DFT (LDA) predicts that ordered In₀.₅Ga₀.₅Sb [P3m1, trigonal] (pressure: 2 GPa) (remark: without LO-TO splitting) has a highest phonon wavenumber at q = 0 (without LO–TO splitting) of 225 cm⁻¹.
DFT-PBE predicts that Ge-II (remark: without LO-TO splitting) has a highest phonon wavenumber at q = 0 (without LO–TO splitting) of 163 cm⁻¹. Experimentally, Ge (diamond, Fd-3m) has a highest zone-centre phonon of 300.6 cm⁻¹ (Raman).